Simulation summary

According to Boltzmann equation in r2SCAN, Ta2AuAl3 (P6_3/mmc) (temperature: 300) has a mean ratio of phonon line width to phonon frequency at room temperature (DFT-BTE, r2SCAN) of 0.70 % and a fractional contribution of intermode tunnelling to κ_ph at room temperature from the phonon Boltzmann equation in r2SCAN of 1.00 %.